Calculated properties

- Ru<sub>2</sub>La<sub>2</sub>SiGe [Imma, #74]: DFT (LDA) (remark: doubtful: it includes the strain energy of another functional's geometry) E<sub>mix</sub> (ref. LaRuGe and LaRuSi, both P4/nmm) -0.587 meV/atom